Calculated properties

According to transition-state theory on optB88-vdW//r²SCAN+rVV10, the reaction Mo(CO)3(cht·H)* + H2 → Mo(CO)2(cht·H)(H2)* + CO on methylated amorphous SiO2 (a model of SiOCH), with 2.8 Si-CH3 and 1.4 OH per nm², carrying the product of O-H* + Mo(cht)(CO)3 → O-Mo(CO)3(cht·H)* (1.45 nm² surface unit cell, gas-phase pressure of 10 Pa) (remark: not checked against measurements; an unconfirmed saddle; one patch of a glass that a learned potential made; the ligand could probably leave far faster unaided; the precursor's own reaction is doubtful; the slab may have a lower form; with estimated vibrations) has a common logarithm of the forward reaction rate coefficient (per second, from the adsorbed state) at 250 °C of 0.9.

According to r²SCAN+rVV10, the reaction MoCl5 → MoCl4* + Cl* at a full inhibitor layer of octylphosphonic acid (bound by OctPO3H2 → PC8H18O3* + ½ H2; 5.0 per nm²) on pristine (100) surface of TiN (1.78 nm² of surface per supercell) (remark: not checked against measurements; an unconfirmed saddle; the adsorbed precursor is ionized, so this holds only at about one per cell) has a surface reaction barrier starting from the adsorbed state of 0.83 eV.

According to transition-state theory on r²SCAN+rVV10, the reaction HfCp2Me2 → Hf(C5H5)2Me* + Me* (HfCp2Me2 = bis(cyclopentadienyl)dimethylhafnium) at a full inhibitor layer of butanethiol (bound by BuSH → C4H9S* + ½ H2; 6.1 per nm²) on bare W(110) surface (1.48 nm² surface unit cell, gas-phase pressure of 10 Pa) (remark: not checked against measurements; a surface atom is drawn up, over an unknown barrier; from a constrained structure, not a true saddle; with estimated vibrations) has a log10 of the prefactor of the reaction from the adsorbed state in s⁻¹ at 250 °C of 10.0 and a common logarithm of the forward reaction rate coefficient (per second, from the adsorbed state) at 250 °C of -68.0.

At the transition-state theory on r²SCAN+rVV10 level, the reaction C4H9S* → C4H8 + SH* at a full inhibitor layer of butanethiol (bound by BuSH → C4H9S* + ½ H2; 5.6 per nm²) on bare Cu(110) surface (1.08 nm² of surface per supercell) (remark: this method missed its lab check on layers' densities and losses; a surface atom is also pulled from its site; other bonds change too; with estimated vibrations) shows a log10(net TOF / s⁻¹) at 150 °C, without competing reactions of -4.6, a log10(net TOF / s⁻¹) at 250 °C, without competing reactions of -1.1, a log10(net TOF / s⁻¹) at 350 °C, without competing reactions of 1.2 and a log10(net TOF / s⁻¹) at 450 °C, without competing reactions of 2.9.

According to r²SCAN+rVV10, tetrakis(dimethylamido)hafnium adsorbed on a full inhibitor layer of butylphosphonic acid (bound by BuPO3H2 + OH* → PC4H10O3* + H2O; 1.4 per nm²), less one molecule per cell, on a-WO3 surface (4.1 OH nm⁻²) representing the native oxide of tungsten (1.46 nm² of surface per supercell) (remark: not checked against measurements; one patch of a glass that a learned potential made) has a molecular E_ads, negative for exothermic adsorption of -1.66 eV.

According to r²SCAN+rVV10, the reaction Mo(CO)2(NO)* + H2 → Mo(CO)(NO)(H2)* + CO (with further changes of bonds, with the co-reactant's H-H bond parted) on hydroxylated monoclinic ZrO2(-111), with 4.5 bridging OH per nm², carrying the product of O-H* + Mo(MeCp)(CO)2(NO) → O-Mo(CO)2(NO)* + MeCpH (1.33 nm² of surface per supercell) (remark: not checked against measurements; other bonds change too; the reference surface relaxed to a lower form) has a reaction energy from the separated reactants to the separated products of 1.12 eV and an energy cost of desorbing the volatile by-product of 0.28 eV.

At the r²SCAN+rVV10 level, an inhibitor layer of butanethiol (bound by BuSH → C4H9S* + ½ H2) on bare Ru(10-10) surface (0.92 nm² supercell, coverage of 1.1 molecules/nm²) (remark: its electronic state is in doubt) shows a work function Φ of 4.05 eV.

At the transition-state theory on r²SCAN+rVV10 level, the reaction [C6H6N]* + HfCl4 → Cl* + [C6H6N]HfCl3 at a full inhibitor layer of aniline (bound by aniline + OH* → C6H6N* + H2O; 4.6 per nm²), less one molecule per cell, on monoclinic HfO2(-111) hydroxylated to 2.3 OH/nm² at terminal sites and 2.3 OH/nm² at bridging sites (1.31 nm² surface unit cell, gas-phase pressure of 10 Pa) (remark: not checked against measurements; from a constrained structure, not a true saddle; the top may be a constrained point on the way into the layer; with estimated vibrations) shows a log10(net TOF / s⁻¹) at 150 °C, without competing reactions of 0.1, a log10(net TOF / s⁻¹) at 250 °C, without competing reactions of -0.1 and a log10(net TOF / s⁻¹) at 350 °C, without competing reactions of -0.3.

At the transition-state theory on ωB97M-V//r²SCAN+rVV10 level, the reaction C2H5O* + H2 → EtOH + H* at a full inhibitor layer of ethanol (bound by EtOH + OH* → C2H5O* + H2O; 4.7 per nm²) on amorphous Ta2O5 with 4.7 OH per nm² (1.27 nm² cell, gas at 10 Pa) (remark: r2SCAN+rVV10 missed its lab check on layers' densities and losses; one patch of a glass that a learned potential made; the slab has a lower form; with estimated vibrations) shows an Arrhenius-form activation energy for release of the gaseous product from the surface at 250 °C of 0.64 eV and a base-10 logarithm of the product desorption rate constant in s⁻¹ at 250 °C of 11.7.

At the r²SCAN+rVV10 level, the reaction Si-H* + MoOCl4 → Si-Cl* + MoHOCl3 on (2×1)-reconstructed Si0.5Ge0.5(100) with each dimer atom capped by one H (1.22 nm² of surface per supercell) (remark: one random arrangement of the alloy) shows a d(Si–Cl) of the new bond in the product of 2.08 angstrom.

At the r²SCAN+rVV10 level, the reaction MoH2(PhEt)* + H2 → MoH3(PhEt·H)* on Si(100)-(2×1), with one H on each dimer atom, carrying the product of Mo(PhEt)2 → Mo(PhEt)* + PhEt (with further changes of bonds) (1.18 nm² cell) (remark: not checked against measurements; a lower path may exist; the precursor's own reaction is doubtful) shows a surface reaction barrier starting from the adsorbed state of 1.52 eV and a ΔETS (vs. separated reactants) of 1.45 eV.